LAK gives rhombohedral Sc2SbS (R-3m) an electronic DOS in a window of about ±0.2 eV centered on the Fermi energy of 0.453 states/eV per atom and a mean Fermi velocity ⟨vF⟩ of 4.864 10⁵ m/s.
HSE12s predicts that monoclinic La4Zr3TiBi2Sb2 (C2) has an electronic DOS in a window of about ±0.4 eV centered on the Fermi energy of 0.712 states/eV per atom, a spin polarization ratio near the Fermi energy of -3.57 % and a highest spin magnetic moment among all atomic sites of 1.746 μB.
r²SCAN0 predicts that orthorhombic MgZnSn2As4 (Aem2) (remark: doubtful: it includes the strain energy of another functional's geometry) has a total energy with respect to the I-4-ordered phase of 28.45 meV per atom.
HSE06 predicts that tetragonal Al2SbP (I-42d) (at 1 GPa) has a volume of 25.4 Å³ per atom.